Simulation summary

## intermetallic Hf3Ir6Zn2Ga [Immm]
DFT-r2SCAN results
mass density: 16.87 g cm⁻³
average nearest-neighbour interatomic distance: 2.717 Å
unit-cell parameter a: 4.288 Å
b: 6.739 Å
c: 12.87 Å
average distance from the Ir site to its 8 nearest neighbors: 2.727 Å

## titanium lead oxide (TiPb2O6) [P-31m]
DFT-r2SCAN results
mass density: 8.347 g cm⁻³
average nearest-neighbour interatomic distance: 2.034 Å
unit-cell parameter a: 5.398 Å
c: 4.401 Å
average distance from the Pb site to its 6 nearest neighbors: 2.182 Å

## intermetallic Pt5Li [P4/mmm]
DFT-r2SCAN results
mass density: 18.46 g cm⁻³
average nearest-neighbour interatomic distance: 2.709 Å
unit-cell parameter a: 2.744 Å
c: 11.74 Å
average distance from the Pt site to its 12 nearest neighbors: 2.763 Å

## barium magnesium oxide (Ba3MgO4) [R-3c]
DFT-r2SCAN results
mass density: 5.501 g cm⁻³
average nearest-neighbour interatomic distance: 2.325 Å
unit-cell parameter a: 7.990 Å
c: 16.39 Å
avg. distance from Mg to its 3 NNs: 1.885 Å

## scandium aluminum nitride (ScAlN2) [P4/nmm]
DFT-r2SCAN results
mass density: 4.143 g cm⁻³
average nearest-neighbour interatomic distance: 2.007 Å
unit-cell parameter a: 3.081 Å
c: 8.440 Å
average distance from the Al site to its 6 nearest neighbors: 2.115 Å

## SrV2O6 (strontium metavanadate) [C2/m]
DFT-PBEsol results
mass density: 3.218 g cm⁻³
average nearest-neighbour interatomic distance: 1.793 Å
unit-cell parameter a: 11.18 Å
b: 3.681 Å
c: 7.289 Å
β (conventional cell): 100.7 °

## gold vanadium oxide (AuVO3) [R-3]
DFT-HSE06 results
mass density: 7.994 g cm⁻³
average nearest-neighbour interatomic distance: 1.858 Å
unit-cell parameter a: 4.961 Å
c: 17.30 Å
avg. distance from Au to its 6 NNs: 2.537 Å

## MgMn2NAs [Cmcm]
DFT-PBEsol results
mass density: 6.208 g cm⁻³
average nearest-neighbour interatomic distance: 1.970 Å
unit-cell parameter a: 3.066 Å
b: 11.33 Å
c: 6.872 Å
average distance from the Mg site to its 4 nearest neighbors: 2.315 Å

## thorium thallium indium fluoride (ThTlInF6) [P-6]
DFT-r2SCAN results
mass density: 7.068 g cm⁻³
average nearest-neighbour interatomic distance: 2.441 Å
unit-cell parameter a: 6.854 Å
c: 3.842 Å
avg. distance from Tl to its 9 NNs: 2.900 Å
avg. distance from In to its 9 NNs: 2.918 Å

## Sr2CaSbBr2Cl [P4/mmm]
DFT-r2SCAN results
mass density: 3.566 g cm⁻³
average nearest-neighbour interatomic distance: 3.121 Å
unit-cell parameter a: 6.306 Å
c: 6.232 Å
avg. distance from Br to its 4 NNs: 3.135 Å
avg. distance from Cl to its 4 NNs: 3.153 Å

## BaNiZnH6 [P-6m2]
DFT-r2SCAN results
mass density: 4.816 g cm⁻³
average nearest-neighbour interatomic distance: 1.763 Å
unit-cell parameter a: 4.570 Å
c: 5.099 Å
average distance from the H site to its 2 nearest neighbors: 1.703 Å

## intermetallic Pt2Rh3Al5 [P4/mmm]
DFT-r2SCAN results
mass density: 10.11 g cm⁻³
average nearest-neighbour interatomic distance: 2.602 Å
unit-cell parameter a: 3.073 Å
c: 14.51 Å
average distance from the Pt site to its 8 nearest neighbors: 2.633 Å

## Sc2SeO [R-3m]
DFT-r2SCAN results
mass density: 5.007 g cm⁻³
average nearest-neighbour interatomic distance: 2.395 Å
unit-cell parameter a: 3.457 Å
c: 17.78 Å
average distance from the O site to its 6 nearest neighbors: 2.287 Å

## Sn2AsPS6 [R3]
r2SCAN+rVV10 results
mass density: 3.576 g cm⁻³
average nearest-neighbour interatomic distance: 2.260 Å
unit-cell parameter a: 6.646 Å
c: 19.51 Å
avg. distance from P to its 4 NNs: 2.100 Å
avg. distance from As to its 4 NNs: 2.217 Å

## Cd3Zn3Te5Se [Cm]
r2SCAN+rVV10 results
mass density: 5.842 g cm⁻³
average nearest-neighbour interatomic distance: 2.636 Å
unit-cell parameter a: 7.460 Å
b: 11.98 Å
c: 8.476 Å
β (conventional cell): 110.3 °

## tungsten vanadium carbide (WV2C2) [R-3m]
DFT-r2SCAN results
mass density: 9.590 g cm⁻³
average nearest-neighbour interatomic distance: 2.042 Å
unit-cell parameter a: 2.989 Å
c: 20.80 Å
average distance from the W site to its 6 nearest neighbors: 2.180 Å

## Mg3ZnGe4As8 [P1]
DFT-HSE06 results
mass density: 4.391 g cm⁻³
average nearest-neighbour interatomic distance: 2.462 Å
unit-cell parameter a: 6.701 Å
b: 7.005 Å
c: 8.283 Å
avg. distance from Zn to its 4 NNs: 2.509 Å

## intermetallic Nb5Sn [Cmmm]
DFT-r2SCAN results
mass density: 8.717 g cm⁻³
average nearest-neighbour interatomic distance: 2.845 Å
unit-cell parameter a: 4.624 Å
b: 13.80 Å
c: 3.483 Å
average distance from the Sn site to its 14 nearest neighbors: 3.093 Å

## LaY3Te4F4 [P2/m]
DFT-HSE06 results
mass density: 5.422 g cm⁻³
average nearest-neighbour interatomic distance: 2.735 Å
unit-cell parameter a: 7.275 Å
b: 4.188 Å
c: 10.26 Å
β (conventional cell): 103.7 °

## Pb2GeSi7 [Imm2]
DFT-r2SCAN results
mass density: 4.792 g cm⁻³
average nearest-neighbour interatomic distance: 2.441 Å
unit-cell parameter a: 4.031 Å
b: 4.046 Å
c: 29.05 Å
average distance from the Pb site to its 4 nearest neighbors: 2.625 Å

## intermetallic RhPtZnGa [Pmmm]
DFT-r2SCAN results
mass density: 12.95 g cm⁻³
average nearest-neighbour interatomic distance: 2.622 Å
unit-cell parameter a: 3.307 Å
b: 4.071 Å
c: 4.126 Å
average distance from the Ga site to its 12 nearest neighbors: 2.721 Å

## cadmium mercury zinc selenide (Cd2HgZnSe4) [R3m]
DFT-r2SCAN results
mass density: 6.105 g cm⁻³
average nearest-neighbour interatomic distance: 2.582 Å
unit-cell parameter a: 4.252 Å
c: 42.04 Å
average distance from the Se site to its 4 nearest neighbors: 2.614 Å

## SnGeSi8 [Cm]
DFT-r2SCAN results
mass density: 3.195 g cm⁻³
average nearest-neighbour interatomic distance: 2.377 Å
unit-cell parameter a: 13.06 Å
b: 3.937 Å
c: 9.654 Å
β (conventional cell): 119.4 °

## intermetallic ScPdAuSn [F-43m]
DFT-r2SCAN results
mass density: 10.52 g cm⁻³
average nearest-neighbour interatomic distance: 2.882 Å
unit-cell parameter a: 6.656 Å
average distance from the Au site to its 8 nearest neighbors: 2.882 Å

## ZrNbVW [F-43m]
DFT-r2SCAN results
mass density: 10.17 g cm⁻³
average nearest-neighbour interatomic distance: 2.811 Å
unit-cell parameter a: 6.491 Å
average distance from the Zr site to its 8 nearest neighbors: 2.811 Å

## calcium hafnium tantalum antimonide (Ca2HfTaSb4) [P2/m]
DFT-r2SCAN results
mass density: 7.122 g cm⁻³
average nearest-neighbour interatomic distance: 2.934 Å
unit-cell parameter a: 7.145 Å
b: 4.115 Å
c: 7.720 Å
β (conventional cell): 107.9 °

## intermetallic Cu2RhAl3 [Cmmm]
DFT-r2SCAN results
mass density: 6.605 g cm⁻³
average nearest-neighbour interatomic distance: 2.565 Å
unit-cell parameter a: 4.152 Å
b: 12.47 Å
c: 3.020 Å
average distance from the Cu site to its 8 nearest neighbors: 2.566 Å

## potassium tantalum ruthenium oxide (K2TaRuO6) [Fm-3m]
DFT-r2SCAN results
mass density: 6.196 g cm⁻³
average nearest-neighbour interatomic distance: 2.123 Å
unit-cell parameter a: 7.879 Å
average distance from the Ta site to its 6 nearest neighbors: 1.985 Å

## zinc ruthenium arsenide (ZnRuAs) [P-62m]
DFT-r2SCAN results
mass density: 8.985 g cm⁻³
average nearest-neighbour interatomic distance: 2.525 Å
unit-cell parameter a: 6.592 Å
c: 3.556 Å
average distance from the Zn site to its 11 nearest neighbors: 2.801 Å

## tetragonal PbTiO3 [P4mm], +3% biaxial strain in the (100) plane
DFT-r2SCAN results
mass density: 7.321 g cm⁻³
average nearest-neighbour interatomic distance: 1.980 Å
min. O–1NN distance: 1.730 Å
largest O–ligand distance in the first coordination shell: 2.032 Å
(100) out-of-plane strain: -2.162 %
expt.: unstrained PbTiO3 (tetragonal perovskite, P4mm): density 7.97 g/cm³

## intermetallic Pd2Al [I4/mmm]
DFT-r2SCAN results
mass density: 9.260 g cm⁻³
average nearest-neighbour interatomic distance: 2.560 Å
unit-cell parameter a: 2.931 Å
c: 10.02 Å
average distance from the Pd site to its 13 nearest neighbors: 2.807 Å
expt.: Pd2Al (Pnma): density 9.339 g/cm³ (X-ray)

## Li4CaN2 [R-3m]
DFT-r2SCAN results
mass density: 1.866 g cm⁻³
average nearest-neighbour interatomic distance: 2.122 Å
unit-cell parameter a: 3.675 Å
c: 21.87 Å
average distance from the Ca site to its 2 nearest neighbors: 2.266 Å